* MoCr7 (I4/mmm): MACE-MPA-0 (machine-learned potential) mean atomic volume 12.4 Å3/atom
* Zn2CdMgSe4 (R3m), lattice parameters set to MgCdZn2S4 values: DFT-PBEsol calculated direct band gap 1.271 eV
* orthorhombic IrV, [010] axis strained uniaxially by +2.4%: DFT (r2SCAN) maximum first-shell Ir–neighbour separation r_max 3.005 Å, mean transverse normal strain -0.763 %
* Co3Ge (I4/mmm): hybrid DFT (HSE06) calculated bandgap 0.00 eV
* Al4P2BiSb (P-4m2): PET-OMAD-S (machine-learned potential) (remark: without LO-TO splitting) highest optical phonon frequency at Γ 393 cm⁻¹
* SnNiPdTi (F-43m): OFR2 mean density of states in a window of roughly ±0.2 eV centred on E_F 0.634 states/eV per atom, avg. Fermi velocity v_F 3.399 10⁵ m/s
* Ga5PAs4 (I-4): hybrid DFT (HSE06) lowest q = 0 optical phonon frequency ν_opt (minus sign if imaginary) 96.69 cm⁻¹
* MAX-phase AlTi2N, [1-100] axis strained uniaxially by +1%: HISS mean density of states in a window of roughly ±0.2 eV centred on E_F 0.338 states/eV per atom, strain energy per atom 1.407 meV/atom, uniaxial tensile stress (negative in compression) 3.482 GPa